Within r2SCAN+D3(BJ), ordered Si₀.₇₅Ge₀.₂₅S₂ (I-42m, No. 121) is found to have an average electron effective mass of 0.58 m_0.